Simulation summary

[r2SCAN+U] Ba3BiFe2O9 (Pnnm) (remark: the magnetic order is undecided): net magnetic moment μ = 0.1 μ_B/atom
[PBE] ZrVNi (Cmcm): net magnetic moment μ = 0.0 μ_B/atom